First-principles data

gallium aluminum telluride (GaAl2Te3) (C2/m), Cd atom occupying an Al lattice site (Cd_Al) (next to 1 Al and 3 Te), 1 out of 12 / HISS / largest spin moment on one atom 0.210 μB
Ta4VMoC4 (P-1), W substituting for Ta (site 2 of 2), 1 in 12 / PBEsol / substitution energy 0.92 eV
intermetallic TaRuCoAl (F-43m), Fe atom occupying a Co lattice site (Fe_Co), 1 out of 8 / PBEsol / substitution energy -0.19 eV
scandium indium gallium nitride (ScIn3GaN5) (R3m), neutral N vacancy (V_N) (next to 3 In and 1 Sc), 30-atom supercell, referenced to the pure elements / r2SCAN+D3(BJ) (remark: doubtful: it includes the strain energy of another functional's geometry) / formation energy 2.16 eV
cesium thallium chloride (Cs2Tl3Cl5) (C2/m) / MACE-MPA-0 (machine-learned potential) / shear modulus (Hill average) 5.15 GPa / Young's modulus (Hill average) 13.75 GPa / Poisson's ratio (Hill average) 0.334 / longitudinal speed of sound in a polycrystal 2.150 km/s / transverse speed of sound in a polycrystal 1.074 km/s / elastic Debye temperature 105.5 K
yttrium zirconium nitride (YZr2N3) (P-3m1) / PBEsol / elastic constant C33 424.9 GPa / elastic constant C44 177.7 GPa / Poisson's ratio (Hill average) 0.224 / longitudinal speed of sound in a polycrystal 8.021 km/s / transverse speed of sound in a polycrystal 4.783 km/s / elastic Debye temperature 679.5 K
HfZrPt2AlBi (I-4) / vdW-DF (remark: doubtful: it includes the strain energy of another functional's geometry) / energy of mixing from Zr2Pt2AlBi and Hf2Pt2AlBi in the I-42d structure -0.455 meV/atom
zirconium platinum nickel silicide (Zr2Pt3NiSi4) (P-4m2), Pd atom occupying a Ni lattice site (Pd_Ni), 1 out of 4 / r²SCAN / lattice constant a 3.851 Å / lattice constant c 10.59 Å / mean distance from the doped site to its 4 nearest neighbours 2.469 Å / change in volume per atom 0.863 %
sodium samarium telluride (NaSmTe2) (R-3m) / HSE06 (remark: doubtful) / calculated band gap 0.34 eV
intermetallic MgYSn2 (I-42m), neutral antisite Y on the Mg sublattice (Y_Mg), 32-atom supercell / LDA / density of states within about 0.4 eV of the Fermi level 0.324 states/eV per atom
Co2Pt2Ni5 (C2/m) / PBEsol+DMFT / largest lasting moment of a d shell in the paramagnet 1.417 μB / largest instantaneous moment of a d shell 1.822 μB / mass enhancement of the quasiparticles 2.862
uranium vanadium carbide (UVC2) (Pnma), neutral U vacancy (Vac_U), 32-atom supercell / r²SCAN / mean outward shift of the defect site's first shell of neighbours 0.102 Å / largest shift of a host atom 0.135 Å